{"formula": "PVZr", "sg": "P-62m", "xc": "PBEsol+DMFT", "theoretical bandgap energy [eV]": 0.00}
{"formula": "InSSb2", "sg": "P-1", "xc": "HSE06", "theoretical bandgap energy [eV]": 0.00}
{"formula": "Mg4Pt3AuGa2", "sg": "C2", "case": "+3% biaxial strain in the (001) plane", "xc": "r²SCAN", "theoretical bandgap energy [eV]": 0.00}
{"formula": "GeSi3", "sg": "Pmn21", "xc": "mTASK", "theoretical bandgap energy [eV]": 1.31}
{"formula": "GePd3Sr2", "sg": "R-3m", "xc": "HSE06", "theoretical bandgap energy [eV]": 0.00}
{"formula": "AgPtTi", "sg": "P4/nmm", "xc": "N12", "theoretical bandgap energy [eV]": 0.00}
{"formula": "Cu3HfS4", "sg": "P-43m", "xc": "HISS", "theoretical bandgap energy [eV]": 0.00}
{"formula": "Cu2SnS3", "sg": "Cc", "case": "+1% uniaxial strain along [001]", "xc": "HISS", "theoretical bandgap energy [eV]": 1.39}
{"formula": "Hg2MgTe4Zn", "sg": "Pmm2", "case": "keeping the CdHg2ZnTe4 lattice", "xc": "PBEsol", "theoretical bandgap energy [eV]": 0.30}
{"formula": "CuP3Si2", "sg": "Imm2", "case": "at a pressure of 9 GPa", "xc": "PBE0", "theoretical bandgap energy [eV]": 0.84}
{"formula": "MgRuTe", "sg": "F-43m", "xc": "LDA", "theoretical bandgap energy [eV]": 0.00}
{"formula": "AlN2Sc", "sg": "P4/nmm", "case": "at a pressure of 1.5 GPa", "xc": "M08-HX", "theoretical bandgap energy [eV]": 3.97}
{"formula": "Sc3Rh2Zn", "sg": "P4/mmm", "xc": "LDA", "theoretical bandgap energy [eV]": 0.00}
{"formula": "Hg3Te4Zn", "sg": "P-43m", "xc": "r2SCAN50", "theoretical bandgap energy [eV]": 2.59}
{"formula": "InTa3", "sg": "P4/mmm", "case": "(100) plane strained biaxially by +2.4%", "xc": "r²SCAN", "theoretical bandgap energy [eV]": 0.00}
{"formula": "TiMoAuAl", "sg": "Pmmm", "xc": "vdW-DF3-opt1", "theoretical bandgap energy [eV]": 0.00}